{"compound": "gas-phase reaction InMe2(NC4H8) → InMe2 + NC4H8", "system": "NC4H8: pyrrolidino", "method": "r2SCAN-D4//PBE0-D3(BJ)", "remark": "not checked against measurements", "bond dissociation enthalpy (BDE) at 298 K [kJ/mol]": 229.8}
{"compound": "slab model of the orthorhombic Pca21 ZrO₂ (011) surface (free-standing, 8 cation layers)", "system": "polar axis: c, cell area: 38 Å², adsorbed H₂O: 3 per face, H⁺ moved from positive to negative face: 1", "method": "r2SCAN+rVV10", "remark": "not checked against measurements", "polar displacement in the middle of the film as a fraction of the bulk value, along the bulk displacement direction [%]": 106, "magnitude of the in-plane cation off-centering relative to the anions at the slab center [Å]": 0.208, "surface-normal component of the polar displacement at mid-thickness (cations vs. anions, toward the positive face) [Å]": 0.225}
{"compound": "nitrogen substituting for oxygen in amorphous indium gallium zinc oxide (In:Ga:Zn = 10:1:1)", "system": "O site with Zn–O = 2.03 Å and In–O = 2.13, 2.16, 2.37 Å before defect formation", "method": "r²SCAN", "remark": "a learned potential made the glass; not checked against measurements, and a related check on crystals missed; the RPA puts such levels lower in energy; one site in one model; includes a lasting rearrangement of the glass", "transition level ε(+/-) measured down from the CBM [eV]": 0.31}
{"compound": "amorphous InGaZnO4", "system": "Zn atom (neighbours O at 1.96, 2.01 and 2.10 Å; nearest metal Ga at 2.71 Å; 1.61 Å from the defect) at an O vacancy (charge +1; the missing O was bonded to 1 In, 1 Ga and 2 Zn; nearest metals Zn at 1.6 Å, Ga at 1.9 Å, Zn at 2.3 Å, In at 3.0 Å and Ga at 3.2 Å)", "method": "r²SCAN", "remark": "a learned potential made the glass; the structure isn't a minimum in HSE06; this form is never the stable one in HSE06", "s-orbital spin population in the atom's PAW sphere [electrons]": 0.058, "p-projected spin density integrated over the atomic PAW sphere [electrons]": 0.044, "local d spin magnetization in the PAW sphere [electrons]": 0.008}
{"compound": "non-crystalline In–Ga–Zn oxide with [In]:[Ga]:[Zn] = 1:3:6", "system": "O atom (bonded to 2 In and 1 Ga at 1.83 to 2.31 Å), quenched sample no. 2, free of defects", "method": "LAK on r2SCAN geometries", "remark": "such values missed their lab check; a learned potential made the glass", "¹⁷O quadrupole coupling constant (C_Q) [MHz]": 4.15}
{"compound": "an isolated pair of neutral Ca and Hf atoms", "system": "lowest electronic state found, head-on collision, by centre-of-mass energy", "method": "scalar-relativistic MP2", "remark": "not checked against measurements; lacks spin-orbit coupling, which matters here", "turning-point distance for a collision energy of 1 eV [Å]": 2.409, "turning-point distance for a collision energy of 3 eV [Å]": 2.076, "turning-point distance for a collision energy of 10 eV [Å]": 1.664, "turning-point distance for a collision energy of 30 eV [Å]": 1.372, "turning-point distance for a collision energy of 100 eV [Å]": 1.076}
{"compound": "surface reaction Ta(CH₃O)* + H* → Ta* + CH₃OH* on the Al-terminated Al₃Ta(110) surface", "method": "rev-vdW-DF2", "remark": "this method puts whole depositions too far uphill", "ΔE_r (each adsorbed species calculated separately) [eV]": 1.39}
{"compound": "cyclo[CH(SiH3)CHCHCHCH] adsorbed on Co/Si-terminated CoSi2(110)", "method": "r2SCAN+rVV10//rev-vdW-DF2", "remark": "the same calculation in rev-vdW-DF2 missed its lab check on binding energies", "adsorption Gibbs free energy ΔG_ads(T, p) at T = 200 °C and p = 10 Pa, harmonic approximation [eV]": -0.27, "adsorption Gibbs free energy ΔG_ads(T, p) at T = 300 °C and p = 10 Pa, harmonic approximation [eV]": 0.03, "adsorption Gibbs free energy ΔG_ads(T, p) at T = 400 °C and p = 10 Pa, harmonic approximation [eV]": 0.32}